Simulation summary

We ran transition-state theory on r²SCAN+rVV10 on HfCl4 adsorbed on a full inhibitor layer of 2,2,6,6-tetramethyl-3,5-heptanedione (enol) (bound by Hthd + OH* → C11H19O2* + H2O; 1.4 per nm²), less one molecule per cell, on a-SiO<sub>2</sub> with a surface OH coverage of 4.1 per nm² (1.45 nm² cell) (remark: not checked against measurements; one patch of a glass that a learned potential made; the slab has a lower form; with estimated vibrations) and found that its Arrhenius activation energy of molecular desorption (250 °C) is 1.46 eV, its log10 of the prefactor of molecular desorption in s⁻¹ (250 °C) is 17.7, its log10 of the rate constant of molecular desorption in s⁻¹ (150 °C) is 0.3, its log10 of the rate constant of molecular desorption in s⁻¹ (250 °C) is 3.6 and its log10 of the rate constant of molecular desorption in s⁻¹ (350 °C) is 5.9.
We ran transition-state theory on ωB97M-V//r²SCAN+rVV10 on triethylaluminium adsorbed on amorphous Si<sub>3</sub>N<sub>4</sub>, surface groups: 4.3 NH<sub>2</sub>/nm² + 4.3 NH/nm² (1.16 nm² cell) (remark: not checked against measurements; one patch of a glass that a learned potential made; the slab has a lower form) and found that its Arrhenius activation energy of molecular desorption (250 °C) is 1.77 eV, its log10 of the rate constant of molecular desorption in s⁻¹ (150 °C) is -1.5, its log10 of the rate constant of molecular desorption in s⁻¹ (250 °C) is 2.5, its log10 of the rate constant of molecular desorption in s⁻¹ (350 °C) is 5.2 and its log10 of the rate constant of molecular desorption in s⁻¹ (450 °C) is 7.2.
We ran transition-state theory on optB88-vdW//r²SCAN+rVV10 on phenylphosphonic acid adsorbed on bare Ru(0001) (1.01 nm² cell) (remark: not checked against measurements) and found that its Arrhenius activation energy of molecular desorption (250 °C) is 3.08 eV, its log10 of the rate constant of molecular desorption in s⁻¹ (150 °C) is -17.2, its log10 of the rate constant of molecular desorption in s⁻¹ (250 °C) is -10.2, its log10 of the rate constant of molecular desorption in s⁻¹ (350 °C) is -5.4 and its log10 of the rate constant of molecular desorption in s⁻¹ (450 °C) is -2.0.
When ZrCl4 adsorbed on a full inhibitor layer of aniline (bound by aniline → C6H6N* + ½ H2; 2.0 per nm²) on clean W(110) (1.48 nm² cell) is calculated with transition-state theory on rev-vdW-DF2//r²SCAN+rVV10 (remark: not checked against measurements; the reference layer relaxed to a lower form; with estimated vibrations), the Arrhenius activation energy of molecular desorption (250 °C) is 1.95 eV, the log10 of the rate constant of molecular desorption in s⁻¹ (150 °C) is -5.6, the log10 of the rate constant of molecular desorption in s⁻¹ (250 °C) is -1.1 and the log10 of the rate constant of molecular desorption in s⁻¹ (350 °C) is 1.9.
We ran transition-state theory on HSE06-D3(BJ)//r²SCAN+rVV10 on octylphosphonic acid adsorbed on a-Al<sub>2</sub>O<sub>3</sub> with a surface OH coverage of 7.2 per nm² (2.22 nm² cell) (remark: not checked against measurements; includes a surface proton's move; one patch of a glass that a learned potential made; the slab has a lower form) and found that its Arrhenius activation energy of molecular desorption (250 °C) is 2.92 eV, its log10 of the rate constant of molecular desorption in s⁻¹ (150 °C) is -12.1, its log10 of the rate constant of molecular desorption in s⁻¹ (250 °C) is -5.4, its log10 of the rate constant of molecular desorption in s⁻¹ (350 °C) is -0.9 and its log10 of the rate constant of molecular desorption in s⁻¹ (450 °C) is 2.3.